When a surface Co atom (bonded to 9 Co, and to O of the adsorbate; 0.2 Å above the adsorbate-free surface's top heavy atom) beside intact adsorbed MeSO3H on bare Co(0001) (coverage 1.19 per nm²) is calculated with PBEsol ΔSCF on r²SCAN+rVV10 geometries (remark: its lab check passed, but had no case like this; at best metastable, as a reacted form is lower; about the mean of a spin-split line), the XPS chemical shift of Co 2p3/2 from the substrate component is -0.16 eV.
We ran r²SCAN ΔSCF on r²SCAN+rVV10 geometries on a surface Co atom (bonded to 7 Si, and to Si of the adsorbate; 0.5 Å below the adsorbate-free surface's top heavy atom) beside intact adsorbed SiH3 on CoSi₂(111) without adsorbates, its outer trilayer consisting of one Co plane between two Si planes (adsorbed at an areal density of 0.91/nm²) (remark: its lab check passed, but had no case like this) and found that its XPS chemical shift of Co 2p3/2 from the substrate component is 0.18 eV, its initial-state term of ΔE_B(Co 2p3/2) relative to the substrate line is 0.24 eV and its final-state term of ΔE_B(Co 2p3/2) relative to the substrate peak is -0.06 eV.